Simulation summary

## La<sub>3</sub>PdSn<sub>3</sub>Ge<sub>2</sub> (P-62m)
r²SCAN results
field gradient Vzz (La): 4.00 ×10²¹ V/m²
field gradient's asymmetry (La): 0.41
quadrupole coupling size (La): 19.9 MHz
highest NQR line (La): 4.20 MHz
field gradient Vzz (Pd): -2.51 ×10²¹ V/m²
field gradient's asymmetry (Pd): 0.00